## Ir2Cu2Pd (C2/m, monoclinic)
AM05 results
remark: doubtful: it includes the strain energy of another functional's geometry
energy of mixing ΔE_mix (reference states: Ir2Pd3 and Ir2Cu3, both in space group R-3m): -38.96 meV per atom